DFT results

At the SCAN+rVV10 level, a neutral Al interstitial in In3AlP2As2 (space group P3m1) (32-atom cell) (remark: doubtful: the moment doesn't fit the electron count, so bands are partly filled on this k-mesh) shows a total magnetic moment per cell of 0.557 μB and a largest atomic spin magnetic moment of 0.047 μB.

At the GGA-PBEsol level, the (100) facet of InPd7Sb2 (space group #139) (4.0 Å thick film) shows an average DOS within approximately ±0.2 eV of the Fermi level of 0.597 states/eV per atom.